With r²SCAN on r²SCAN+rVV10 geometries, we obtain for one H2 molecule in densified a-SiO2 (bottleneck geometry for a single cell: centre to nearest atom of the empty glass 1.85 Å, ring composition 6 Si and 6 O, shortest guest–glass separation H···O 2.06 Å) (remark: not checked against measurements; the glass is a bond-switching model) an Ea for permeation (highest transition state on the easiest route through the glass vs. the free gas) of 1.14 eV and a migration barrier from the lowest-energy site to the highest saddle point on the most favorable path through the glass of 1.09 eV.